Simulation summary

Calculations on a N antisite on the Si site in β-N4Si3 (P63/m) (net magnetization 1 μB (q = +2), 0 μB (q = +1)) with r2SCAN meta-GGA (remark: a lower electronic state was found; one vibration describes it poorly; one charge would lose its carrier to a band; from an extrapolated curve; such barriers missed their lab check, and real ones can be far lower) yield a Marcus barrier height for hole trapping at the defect with charge +1 of 0.34 eV. Calculations on the reaction O-H* + MoO2Cl2 → O-MoO2Cl* + HCl (first ligand exchange) on hydroxylated MgO(111) with 13.1 bridging OH per nm² (surface supercell of 0.91 nm²) with transition-state theory on HSE06-D3(BJ)//r²SCAN+rVV10 (remark: r2SCAN+rVV10 missed its lab check on barriers) yield a log10 of the rate coefficient in s⁻¹ for crossing the barrier out of the adsorbed state at 100 °C of 10.5, a log10 of the rate coefficient in s⁻¹ for crossing the barrier out of the adsorbed state at 200 °C of 11.0, a log10 of the rate coefficient in s⁻¹ for crossing the barrier out of the adsorbed state at 300 °C of 11.2 and a log10 of the rate coefficient in s⁻¹ for crossing the barrier out of the adsorbed state at 400 °C of 11.4. With r²SCAN+rVV10, we obtain for the reaction O-Zr(C5H5)(NMe2)2* + H → O-Zr(C5H5)(NMe2)* + HNMe2 (ligand's removal by a hydrogen atom; following O-H* + ZrCp(NMe2)3 → O-Zr(C5H5)(NMe2)2* + HNMe2; the grafted Zr is bonded to one O of the surface) on α-cristobalite SiO2(101) with 4.9 single silanols per nm² (1.63 nm² cell) a Bader net atomic charge on the reacting Zr atom, transition state of 2.27 e, a Bader net atomic charge on the reacting N atom, transition state of -1.07 e and a Bader net atomic charge on the reacting H atom, transition state of -0.12 e. Calculations on a surface Zn atom (bonded to 3 O, and to Cl of the adsorbate; 2.6 Å below the adsorbate-free surface's top heavy atom) beside reacted MoO2Cl2 (split into ClMoO2 (on F, O and Zn) and Cl (on Zn)) on fluorinated wurtzite ZnO(10-10), with 11.9 F per nm² (at a coverage of 0.75/nm²) with r²SCAN ΔSCF on r²SCAN+rVV10 geometries (remark: its lab check passed, but had no case like this; the surface is metastable, as it has a lower form; its calibration, in a metal, may not carry over; other products may be lower) yield a Zn 2p3/2 BE (vs. E_vac of the adsorbate-free surface, one-point calibration to experiment) of 1028.13 eV. With r2SCAN meta-GGA, we obtain for an O atom (bonded to 3 Zn; 3.59 Å from the defect) at an O vacancy (charge +2; the missing O was bonded to 2 In and 1 Zn; nearest metals In at 2.0 Å, In at 2.1 Å, Zn at 2.8 Å, Zn at 3.3 Å and Zn at 3.5 Å) in amorphous In-Zn oxide (In:Zn = 1:1) (remark: such values missed their lab check; a learned potential made the glass) a C_Q(¹⁷O) of 3.94 MHz and an EFG tensor asymmetry of 0.61. With r2SCAN meta-GGA, we obtain for an O atom (bonded to 2 Ga and 1 Zn; 3.90 Å from the defect) at interstitial H (charge -1; as H on metal; nearest metals Zn at 1.8 Å, In at 2.0 Å, Ga at 2.8 Å, Ga at 3.1 Å and In at 3.2 Å) in glassy InGaZnO4 (remark: such values missed their lab check; a learned potential made the glass; usually not the lowest form at this charge) a C_Q(¹⁷O) of 5.96 MHz and an EFG tensor asymmetry of 0.56. With HSE06 ΔSCF on r²SCAN+rVV10 geometries, we obtain for a surface Hf atom (bonded to 6 O, and to N of the adsorbate; 3.2 Å below the adsorbate-free surface's top heavy atom) beside intact adsorbed pyridine on amorphous HfO2 with 6.7 OH per nm² (coverage 0.84 per nm²) (remark: its lab check passed, but had no case like this; one small patch, and a learned potential made the glass; less sure for a transition metal in a compound) a XPS chemical shift of Hf 4f7/2 from the substrate component of 0.28 eV. Calculations on PF2O adsorbed on Mo(110) with rev-vdW-DF2 yield a nearest-neighbour O_ads–Mo_surf distance of 2.23 Å, a nearest-neighbour P_ads–Mo_surf distance of 2.39 Å, an internal O-P bond length of the adsorbate of 1.61 Å and a longest P–F bond in the adsorbed species of 1.60 Å.